First-principles data

(101)-oriented tetragonal NbV4Mn5 surface in No. 123, film 8.5 angstroms in thickness
functional: DFT (r2SCAN)
⟨d_NN⟩: 2.351 Å
slab thickness between the outermost nuclei: 7.602 Å
minimum nearest-neighbour distance: 2.212 Å

SrAuSbTe3 in P21/m, (010) surface, 11.0 Å film
functional: hybrid DFT (HSE06)
⟨d_NN⟩: 2.850 Å
slab thickness between the outermost nuclei: 10.05 Å
minimum nearest-neighbour distance: 2.662 Å

(001)-oriented orthorhombic BaCuGa2 surface in No. 63, film 3.5 angstroms in thickness
functional: DFT (r2SCAN)
⟨d_NN⟩: 2.669 Å
slab thickness between the outermost nuclei: 2.449 Å
minimum nearest-neighbour distance: 2.449 Å

Cr3Ru in P4/mmm, (110) surface, 8.0 Å film
functional: DFT (r2SCAN)
remark: doubtful
⟨d_NN⟩: 2.543 Å
slab thickness between the outermost nuclei: 6.412 Å
minimum nearest-neighbour distance: 2.517 Å

(010)-oriented monoclinic Y2NiSi2 surface in No. 12, film 8.3 angstroms in thickness
functional: DFT (r2SCAN)
⟨d_NN⟩: 2.547 Å
slab thickness between the outermost nuclei: 6.396 Å
minimum nearest-neighbour distance: 2.235 Å

(100)-oriented tetragonal Ru5Ir4 surface in No. 139, film 16.1 angstroms in thickness
functional: DFT (r2SCAN)
⟨d_NN⟩: 2.614 Å
slab thickness between the outermost nuclei: 14.60 Å
minimum nearest-neighbour distance: 2.537 Å

(110)-oriented cubic YPtPdIn surface in No. 216, film 9.5 angstroms in thickness
functional: DFT (r2SCAN)
⟨d_NN⟩: 2.807 Å
slab thickness between the outermost nuclei: 7.405 Å
minimum nearest-neighbour distance: 2.783 Å

(100)-oriented tetragonal SrRhNiSb2 surface in No. 129, film 4.5 angstroms in thickness
functional: DFT (r2SCAN)
⟨d_NN⟩: 2.650 Å
slab thickness between the outermost nuclei: 2.736 Å
minimum nearest-neighbour distance: 2.533 Å

Ca2Cu3Zn in P63/mmc, (10-10) surface, 4.6 Å film
functional: DFT (r2SCAN)
⟨d_NN⟩: 2.610 Å
slab thickness between the outermost nuclei: 3.442 Å
minimum nearest-neighbour distance: 2.342 Å

monoclinic HfVSe3Te in No. 8, 2D slab, N = 2 layers
functional: rVV10
⟨d_NN⟩: 2.624 Å
height difference Δz between the highest and lowest atoms: 9.999 Å
mean layer spacing: 6.463 Å

(001)-oriented tetragonal Cs5AuBr4 surface in No. 139, film 18.0 angstroms in thickness
functional: hybrid DFT (HSE06)
⟨d_NN⟩: 3.641 Å
slab thickness between the outermost nuclei: 14.70 Å
minimum nearest-neighbour distance: 3.628 Å

(010)-oriented orthorhombic BaPtBi3 surface in No. 31, film 19.6 angstroms in thickness
functional: DFT (r2SCAN)
⟨d_NN⟩: 2.891 Å
slab thickness between the outermost nuclei: 18.23 Å
minimum nearest-neighbour distance: 2.704 Å

Au4AgSn, (010) surface slab, about 13 Å thick, orientation given in the ordered crystal's axes, with cobalt in place of the outermost gold
functional: DFT (PBEsol)
⟨d_NN⟩: 2.628 Å
height difference Δz between the highest and lowest atoms: 10.83 Å
nearest-neighbour separation between a substitutional atom and the host film: 2.470 Å

(010)-oriented monoclinic Ag2CdSiS3Se surface in No. 8, film 3.9 angstroms in thickness
functional: hybrid DFT (HSE06)
⟨d_NN⟩: 2.301 Å
slab thickness between the outermost nuclei: 3.464 Å
minimum nearest-neighbour distance: 2.156 Å

Nb8Ru, (101) surface slab, approximately 9 Å thick, {310} in cubic notation, with tantalum replacing the outermost niobium
functional: DFT (PBEsol)
⟨d_NN⟩: 2.648 Å
height difference Δz between the highest and lowest atoms: 7.888 Å
nearest-neighbour separation between a substitutional atom and the host film: 2.538 Å

(11-20)-oriented trigonal Ag5Al surface in No. 164, film 8.7 angstroms in thickness
functional: DFT (r2SCAN)
⟨d_NN⟩: 2.756 Å
slab thickness between the outermost nuclei: 7.170 Å
minimum nearest-neighbour distance: 2.681 Å